Simulation summary

orthorhombic NaCaYF6 [Imm2] by r²SCAN -> shear modulus μ 38 GPa, elastic modulus 98 GPa
tetragonal Ta2Co [I4/mcm] by r²SCAN -> shear modulus μ 82 GPa, elastic modulus 221 GPa
orthorhombic Ni2B7P11 [Imm2] by GGA-PBE -> shear modulus μ 125 GPa, elastic modulus 295 GPa
monoclinic GdTiMoN4 [C2/m] by r²SCAN -> shear modulus μ 108 GPa, elastic modulus 276 GPa
orthorhombic BaPtAs2 [Cmcm] by r2SCAN+rVV10 -> shear modulus μ 23.9 GPa, elastic modulus 63.5 GPa
Rb3CuSnO5 [P21/m] by r2SCAN+rVV10 -> shear modulus μ 19.5 GPa, elastic modulus 50.4 GPa
rhombohedral Tl5Tm2Bi3Te10 [R-3m] by r2SCAN+rVV10 -> shear modulus μ 21 GPa, elastic modulus 52 GPa
hexagonal BaNi2Al9 [P6/mmm] by r²SCAN -> shear modulus μ 53 GPa, elastic modulus 131 GPa
tetragonal EuNi2P2 [I4/mmm] by GGA-PBE -> shear modulus μ 74 GPa, elastic modulus 182 GPa
CrGe [Pnma], no spin by r²SCAN -> shear modulus μ 92 GPa, elastic modulus 234 GPa
tetragonal Y2Pt2Pb [P4/mbm] by r²SCAN -> shear modulus μ 38 GPa, elastic modulus 101 GPa
trigonal LaTiNbO6 [P312] by r²SCAN -> shear modulus μ 56 GPa, elastic modulus 148 GPa
tetragonal ScCu2Si2 [I4/mmm] by r²SCAN -> shear modulus μ 74.8 GPa, elastic modulus 189 GPa
hexagonal AuMo3S6 [P-6m2] by r2SCAN+rVV10 -> shear modulus μ 40 GPa, elastic modulus 100 GPa
LiNbO3-type PbNiO3 by r²SCAN -> shear modulus μ 67 GPa, elastic modulus 174 GPa
FeNiB2 [Pmc21] by r²SCAN -> shear modulus μ 130 GPa, elastic modulus 329 GPa
hexagonal CrNiAs [P-62m], nonmagnetic calculation by r²SCAN -> shear modulus μ 82 GPa, elastic modulus 217 GPa
Ti4Co2AgIn4 [P2/m] by r²SCAN -> shear modulus μ 56 GPa, elastic modulus 142 GPa
EuBeGe [P63/mmc] by r²SCAN -> shear modulus μ 58 GPa, elastic modulus 133 GPa
hexagonal Hf2TaN3 [P63/mmc] by r²SCAN -> shear modulus μ 178 GPa, elastic modulus 446 GPa
monoclinic NiTi2Te4 [C2/m] by GGA-PBE -> shear modulus μ 34 GPa, elastic modulus 87 GPa
orthorhombic CoAlSi [Pnma] by r²SCAN -> shear modulus μ 48 GPa, elastic modulus 130 GPa
TlInP2 [P-421m] by r2SCAN+rVV10 -> shear modulus μ 12 GPa, elastic modulus 32.4 GPa
cubic LiPdAl2 [Fm-3m] by GGA-PBE -> shear modulus μ 54 GPa, elastic modulus 139 GPa